Simulation summary

hexagonal WO3 (P6/mmm, no. 191) was studied in PBE, where its ΔE (vs. P-421m phase) equals 30.23 meV/atom.